Calculated properties

K2PbSn2Se4 (space group C2/m, monoclinic), antimony atom occupying a tin lattice site (Sb_Sn), substituted fraction x = 1/12
functional: PET-OMAD-S (machine-learned potential)
substitutional energy: 0.7 eV

Ca3MnN3 (space group Cmcm, orthorhombic), carbon atom occupying a nitrogen lattice site (C_N) (5-fold site), substituted fraction x = 1/12
functional: HSE
substitutional energy: 2.4 eV

ordered Hf0.5Zr0.5NbSi (space group I4mm, tetragonal), bismuth atom occupying a silicon lattice site (Bi_Si) (next to 4 Hf, 4 Nb and 1 Zr), substituted fraction x = 1/10
functional: GGA-PBEsol
substitutional energy: 2.0 eV

NaSe2 (space group I-42d), Mg substituting for Na (site 1 of 2), 1 in 16
functional: PET-OMat-S+D3(BJ) (machine-learned potential)
substitutional energy: -0.4 eV